DFT results

clean Cu(100) single-crystal surface, ordered monolayer of the phosphonic acid C6H7O3P (R-PO(OH)2 → RPO3* + H2, R = phenyl), 2-molecule cell, 5.26 molecules/nm²
functional: rev-vdW-DF2
remark: this kind of calculation missed its lab check
monolayer thickness (from the uncoated surface's top atom to the molecules', not counting H): 6.9 Å

bare (-111) surface of the monoclinic polymorph of HfO2, ordered monolayer of the thiol C6H6S (R-SH → RS* + H*, R = phenyl, H* on a surface anion), 1-molecule cell, 2.29 molecules/nm²
functional: rev-vdW-DF2
remark: this kind of calculation missed its lab check
monolayer thickness (from the uncoated surface's top atom to the molecules', not counting H): 3.4 Å